Task: estimate the HSE06 result for V_O defect in amorphous In-Zn oxide, In/Zn = 1/3 (O environment 1In + 3Zn, 9-site mean, E_F at the conduction band edge, with respect to ½O2) (remark: a learned potential made the glass; not checked against measurements).
Answer: defect formation energy, q = +2 3.18 eV